Computed values

melt-quenched amorphous InGaZnO<sub>4</sub> (quench rate 270 K/ps), O atom (bonded to 1 In and 2 Ga; 2.99 Å from the defect) at an O vacancy (charge 0; the missing O was bonded to 1 In, 2 Ga and 1 Zn; nearest metals In at 1.2 Å, Ga at 1.7 Å, Ga at 2.3 Å, Zn at 2.6 Å and In at 3.6 Å)
functional: HSE06 on r²SCAN geometries
remark: such values missed their lab check; a learned potential made the glass
C_Q(¹⁷O): 4.95 MHz